DFT results

| Formula | System | Theory | Ti–Br separation for the bond that undergoes scission in the reaction [angstrom] | Mayer bond order for the titanium–bromine bond that undergoes cleavage in the reaction | H–O separation for the bond that undergoes scission in the reaction [angstrom] | Mayer bond order for the hydrogen–oxygen bond that undergoes cleavage in the reaction | r(Ti–O) for the bond made in the reaction [angstrom] | MBO(Ti–O) for the bond formed during the reaction |
|---|---|---|---|---|---|---|---|---|
| pre-reaction complex of the gas-phase protolysis Ti(OH)Br$_3$ + H$_2$O → Ti(OH)$_2$Br$_2$ + HBr | singlet state | ωB97X-D3(BJ) | 2.40 | 0.98 | 0.97 | 0.95 | 2.26 | 0.38 |